DFT results

Q: What does r²SCAN give for Bi diffusion via vacancies in Ni₃Si [Pm3̄m] (begun from Bi on an Ni site and an Ni vacancy, lowest pair configuration with Bi relocated to an Si site)?
A: The q_Bader(Bi) at the transition state is 0.36 e, the m_Bi at the TS is 0 μ_B, the relaxation volume at the saddle point is 14.1 Å³, the minimum Bi-Ni distance at the transition state is 2.40 Å and the minimum Bi-Si distance at the transition state is 2.74 Å.